DFT results

CHOH* fragmentation step giving CH* + OH* on an Ir(211) slab
functional: r2SCAN+rVV10//rev-vdW-DF2
remark: not checked against measurements
ΔEr (each adsorbed species calculated separately): -0.84 eV

dissociation of MoO(NH)Cl4* into MoOCl4* and NH* on Mo/N-terminated β-Mo2N(001)
functional: optB88-vdW//rev-vdW-DF2
remark: this method puts whole depositions too far uphill
ΔEr (each adsorbed species calculated separately): -2.17 eV

the reaction SiH2I2* → SiH2I* + I* on Si-terminated Mo3Si(110)
functional: r2SCAN+rVV10//rev-vdW-DF2
remark: not checked against measurements
ΔEr (each adsorbed species calculated separately): -0.08 eV

cyclo[CCCH2CH2CHCHCH2CH2]_ads → cyclo[CCCH2CH2CHCHCH2CH]_ads + H_ads at the ruthenium (0001) surface
functional: RPBE//rev-vdW-DF2
remark: not checked against measurements
ΔEr (each adsorbed species calculated separately): -0.14 eV

monoclinic HfO2(-111) ALD starting surface with 2.3 terminal hydroxyls and 2.3 bridging hydroxyls (OH) per nm², reaction O-HfBr3* + H2O → O-HfBr2(OH)* + HBr (co-reactant's ligand exchange; following O-H* + HfBr4 → O-HfBr3* + HBr; the grafted Hf is bonded to two O and one OH of the surface), surface cell area 1.31 nm²
functional: ωB97M-V//r2SCAN+rVV10
remark: not checked against measurements; other bonds change too
reaction energy with both reactants and products at infinite separation: 0.16 eV
ΔE_rxn from the separated reactants to the adsorbed products, prior to desorption: -0.44 eV
E_des (product): 0.59 eV

AlHCl2(a) → AlHCl(a) + Cl(a) on the Rh(111) facet
functional: optB88-vdW//rev-vdW-DF2
remark: this method puts whole depositions too far uphill; a bond is so stretched that an adsorbate may be little more than its pieces
ΔEr (each adsorbed species calculated separately): -0.10 eV

amorphous SiO2 surface bearing 4.1 OH groups per nm², reaction [C2H2N3]* + Mo(CO)6 → [C2H2N3]Mo(CO)5* + CO at a full inhibitor layer of 1,2,4-triazole (bound by triazole + OH* → C2H2N3* + H2O; 3.4 per nm²), 1.45 nm² surface unit cell
functional: r2SCAN+rVV10
remark: not checked against measurements; one patch of a glass that a learned potential made; the slab has a lower form
reaction energy to the adsorbed products, relative to the separated reactants: 0.02 eV
reaction energy to the fully separated products, referenced to the separated reactants: 0.21 eV

CHCHCHCHCHCH2CHC* → CHCHCHCHCHCHCHC* + H* on the Al-terminated θ-CuAl2(001) surface
functional: rev-vdW-DF2
remark: not checked against measurements
ΔEr (each adsorbed species calculated separately): 0.21 eV

dissociation of adsorbed SiH2Cl2 into SiH2Cl* and Cl* on Si-terminated t-WSi2(112) (tetragonal)
functional: RPBE//rev-vdW-DF2
remark: not checked against measurements
ΔEr (each adsorbed species calculated separately): -1.24 eV

CH3C(O)O* + O* → CH2C(O)O* + OH* on Mo(110)
functional: r2SCAN+rVV10//rev-vdW-DF2
remark: not checked against measurements
ΔEr (each adsorbed species calculated separately): 0.86 eV

CH3Cl* decomposition to CH3* + Cl* on the Si termination of C49-TiSi2(021) in the a < c < b cell setting
functional: RPBE//rev-vdW-DF2
remark: not checked against measurements
ΔEr (each adsorbed species calculated separately): -1.84 eV

bare TiN(100), reaction benzaldehyde → C7H5O* + H* (by C-H scission, on the surface's metal atoms), 1.16 nm² cell
functional: r2SCAN+rVV10
remark: not checked against measurements; the product is barely a minimum
reaction energy to the adsorbed products, relative to the separated reactants: -0.41 eV